Computed values

tetragonal Sr2AgO2F2 in I4/mmm | r²SCAN | real part ε_1 of the complex permittivity for 633 nm light 0.44 | optical dielectric constant (imaginary part, 633 nm) 0.28
orthorhombic Sc3Au2Zn9 in Immm | r²SCAN | real part ε_1 of the complex permittivity for 633 nm light -10 | optical dielectric constant (imaginary part, 633 nm) 13
La2Pt3GaAl4 in P-4m2 | r²SCAN | real part ε_1 of the complex permittivity for 633 nm light -8.5 | optical dielectric constant (imaginary part, 633 nm) 15
hexagonal Ti2Pd3Pt3 in P6_3/mmc | r²SCAN | real part ε_1 of the complex permittivity for 633 nm light 14 | optical dielectric constant (imaginary part, 633 nm) 43
rhombohedral ordered Hf0.375Zr0.625N in R-3m | r²SCAN | real part ε_1 of the complex permittivity for 633 nm light -15 | optical dielectric constant (imaginary part, 633 nm) 1.9
tetragonal Ta3Mo2Au in P4/mmm | r²SCAN | real part ε_1 of the complex permittivity for 633 nm light 5.1 | optical dielectric constant (imaginary part, 633 nm) 33
Nb2RuPd in P4/mmm | r²SCAN | real part ε_1 of the complex permittivity for 633 nm light -2.6 | optical dielectric constant (imaginary part, 633 nm) 37
tetragonal Sr2Ag3Al4Si in P-4m2 | r²SCAN | real part ε_1 of the complex permittivity for 633 nm light -4.4 | optical dielectric constant (imaginary part, 633 nm) 20
AgAu3Zn4 in R-3m | r²SCAN | real part ε_1 of the complex permittivity for 633 nm light -11 | optical dielectric constant (imaginary part, 633 nm) 8.5
monoclinic Ag4Zn5Ga2 in P2/m | r²SCAN | real part ε_1 of the complex permittivity for 633 nm light -24 | optical dielectric constant (imaginary part, 633 nm) 26
rhombohedral Sc4Pt2Ga in R-3m | r²SCAN | real part ε_1 of the complex permittivity for 633 nm light -1.7 | optical dielectric constant (imaginary part, 633 nm) 13
orthorhombic Cu6Au5Ge in Immm | r²SCAN | real part ε_1 of the complex permittivity for 633 nm light -14 | optical dielectric constant (imaginary part, 633 nm) 10
hexagonal Hf6GaAs2 in P-62m | r²SCAN | real part ε_1 of the complex permittivity for 633 nm light 0.23 | optical dielectric constant (imaginary part, 633 nm) 33
hexagonal Ta4InSnC2 in P-6m2 | r²SCAN | real part ε_1 of the complex permittivity for 633 nm light -0.45 | optical dielectric constant (imaginary part, 633 nm) 16
rhombohedral Ta2GeC in R3m | r²SCAN | real part ε_1 of the complex permittivity for 633 nm light -0.64 | optical dielectric constant (imaginary part, 633 nm) 22
Ca2PdCu3P4 in P-4m2 | r²SCAN | real part ε_1 of the complex permittivity for 633 nm light -1.4 | optical dielectric constant (imaginary part, 633 nm) 5.8